Calculated properties

sublimation 1/2 Mg2(C9H20NSi)4(s) → MgC18H40N2Si2(g) (C9H20NSi has SMILES C[Si](C)(C)[N-]C1CCCCC1), molecular solid, P-1, 1 f.u. per primitive cell by r2SCAN-D4//rev-vdW-DF2 (remark: the same calculation in rev-vdW-DF2 missed its lab check on differences between like compounds) -> static sublimation energy without vibrational contributions 195.2 kJ mol⁻¹, ΔH_subl at T = 298 K 189.0 kJ mol⁻¹
the gas-phase reaction SiH3Ph → SiH2 + C6H6 by transition-state theory on PBE0-D3(BJ) (remark: not checked against measurements) -> log10 of the high-pressure-limit rate constant in s⁻¹ at 200 °C -16.1, log10 of the high-pressure-limit rate constant in s⁻¹ at 300 °C -10.9, log10 of the high-pressure-limit rate constant in s⁻¹ at 400 °C -7.3
clean AlN(10-10), reaction N2H4(g) → NH2* + NH2* (dissociative adsorption; NH2 goes to the Al atom and NH2 to the N atom) at two bonded surface atoms (bare Al and bare N), 1.23 nm² cell by transition-state theory on r2SCAN+rVV10 (remark: this method missed its lab check on barriers; a lower path may exist; a spin crossing wasn't calculated; one fragment hasn't reached its own site) -> log10 of the rate constant in s⁻¹ from the adsorbed state at 1100 °C 10.7, log10 of the rate constant in s⁻¹ from the adsorbed state at 1350 °C 11.5, log10 of the rate constant in s⁻¹ from the adsorbed state at 1600 °C 12.0
monoclinic ZrO2 (space group P21/c), Si on Zr's site, neutral, Si relaxed off the site, 1e20 defects/cm³, averaged over directions by PBEsol (partly with r2SCAN force constants) + T-matrix and Boltzmann transport (remark: the same calculation in r2SCAN missed its lab check; the host's anharmonic force constants fit less well than usual) -> LTC at room temperature with the defect modelled solely by its mass difference ΔM 10.4 W/(m K), lattice thermal conductivity κL at room temperature including only the force-constant perturbation of the defect 8.11 W/(m K)
TaAs (space group I41md, No. 109), free-standing (001) nanofilm (thickness 1.17 nm), 8 atomic layers thick, inequivalent surfaces, Ta-terminated top covered by an ordered nitrogen overlayer at 8.4 atoms nm⁻², T = 300 K, current ∥ the more conductive in-plane ⟨100⟩ axis by PBEsol on rescaled r2SCAN geometries (remark: not checked against measurements; for the clean film: a lower magnetic state may have been missed) -> ballistic conductance relative to the clean film along the same crystal direction 0.876
Ru (space group P63/mmc, No. 194), Ta_Ru + N_i defect complex, 96-site supercell, pair separation 3.63 Å, 2 common host neighbors, N coordinated by 6 Ru by DFT-r2SCAN (remark: not checked against measurements) -> binding energy Eb (positive values indicate an attractive interaction) 0.083 eV
amorphous HfO2 bearing 6.7 fluorine atoms per square nanometer, surface O atom (bonded to 3 Hf, and to C of the adsorbate; 3.0 Å below the adsorbate-free surface's top heavy atom) beside intact adsorbed hexafluoroacetylacetone (enol), coverage 0.84 × 10¹⁴ cm⁻² by PBEsol ΔSCF on r2SCAN+rVV10 geometries (remark: its lab check passed, but had no case like this; one small patch, and a learned potential made the glass; the surface is metastable, as it has a lower form; a bond of the surface opens) -> EB(O 1s) (adsorbate-free surface E_vac = 0, calibrated to one experimental line) 537.45 eV, binding energy offset of the oxygen 1s photoemission peak from the substrate's own peak 1.67 eV
amorphous ternary oxide containing gallium and zinc in a mole ratio of 5 to 1, O atom (bonded to 2 Ga and 1 Zn; to 2 Ga and 2 Zn without the defect; 1.88 Å from the defect) at an O vacancy holding two H (charge +2; as one H on metal and a hydroxyl; the missing O was bonded to 3 Ga; nearest metals Ga at 1.8 Å, Ga at 2.0 Å, Ga at 2.2 Å, Ga at 3.1 Å and Zn at 3.6 Å) by HSE06 on r2SCAN geometries (remark: such values missed their lab check; a learned potential made the glass) -> nuclear quadrupole coupling constant C_Q of ¹⁷O 5.86 MHz
near-interface As dangling bond with one As, one Ga and one In neighbour and Se substituted on the As site, for Al2O3 on As-terminated In0.5Ga0.5As(001), 0.9 Å into the In0.5Ga0.5As from its upper (001) interface with Al2O3, arsenic-terminated (interface 1) by TASK (remark: one site in one model; includes a wider rearrangement of the stack; the same calculation in HSE06 missed its lab check) -> ε(0/-2) − E_VBM, In0.5Ga0.5As 0.23 eV
bare α-Al2O3(0001), surface O atom (bonded to 3 Al, and to In of the adsorbate; 0.1 Å below the adsorbate-free surface's top heavy atom; one of 3 alike) beside intact adsorbed InCl3, coverage 0.73 per nm² by PBEsol ΔSCF on r2SCAN+rVV10 geometries (remark: its lab check passed, but had no case like this) -> EB(O 1s) (adsorbate-free surface E_vac = 0, calibrated to one experimental line) 536.25 eV, binding energy offset of the oxygen 1s photoemission peak from the substrate's own peak 0.79 eV
the reaction SiIOCH3* → SiOCH3* + I* on Si-terminated HfSi(210) (axes b < c < a) by rev-vdW-DF2 (remark: not checked against measurements) -> ΔEr (each adsorbed species calculated separately) -0.04 eV
the aqueous conversion of [Ba(C2H4NO2)(H2O)8]⁺ (capped square antiprismatic, singlet, ligand bound by 1 carboxyl O) to [Ba(C2H4NO2)(H2O)7]⁺ (dodecahedral, singlet, ligand bound by 1 carboxyl O), balanced by liquid water; ligand, in any protonation state: glycinate by LC-ωPBE-D3(BJ)/SMD//B3LYP-D4 with no outer waters (remark: not checked against measurements) -> standard ΔG at 25 °C -6.4 kJ mol⁻¹